First-principles data

Task: estimate the r2SCAN meta-GGA result for Pd2AuSn6 (Immm).
Answer: net magnetization 0.00 μ_B/atom

Task: estimate the r2SCAN meta-GGA result for LiCuGe (Pnma).
Answer: net magnetization 0.00 μ_B/atom

Q: What does r²SCAN+rVV10 give for KTl2GaF6 (R-3)?
A: The net magnetization is 0.00 μ_B/atom.

Task: estimate the r²SCAN+U result for spinel LiCoNbO4.
Answer: net magnetization 0.00 μ_B/atom

Q: What does r²SCAN+U+rVV10 give for Ag2Mn3Cl8 (C2/m) (remark: the magnetic order is undecided)?
A: The net magnetization is 0.00 μ_B/atom.

Task: estimate the DFT (PBE) result for FePdPt (Imm2).
Answer: net magnetization 1.22 μ_B/atom

Q: What does r²SCAN+U give for Na2CuMnF6 (P21/c)?
A: The net magnetization is 0.40 μ_B/atom.

Task: estimate the r2SCAN meta-GGA result for NiAs-type CrSe (P63/mmc).
Answer: net magnetization 2.00 μ_B/atom

Q: What does r2SCAN meta-GGA give for CaNi12 (I4/mmm)?
A: The net magnetization is 0.61 μ_B/atom.

Task: estimate the r2SCAN meta-GGA result for NaLiCu2F6 (Pc).
Answer: net magnetization 0.00 μ_B/atom

Task: estimate the r²SCAN+rVV10 result for Ta2RhIrSn2 (Pmmn).
Answer: net magnetization 0.00 μ_B/atom

Task: estimate the r2SCAN meta-GGA result for HfPt2CdSb2 (I-42d).
Answer: net magnetization 0.00 μ_B/atom

Q: What does r2SCAN meta-GGA give for Ac3Pt4Ge4 (C2/m)?
A: The net magnetization is 0.00 μ_B/atom.

Q: What does r2SCAN meta-GGA give for ThPt2Sn2 (P4/nmm)?
A: The net magnetization is 0.00 μ_B/atom.

Task: estimate the r2SCAN meta-GGA result for RbMnCrS2 (I-4m2).
Answer: net magnetization 0.00 μ_B/atom

Task: estimate the r²SCAN+rVV10 result for TlHgF2 (C2/m).
Answer: net magnetization 0.00 μ_B/atom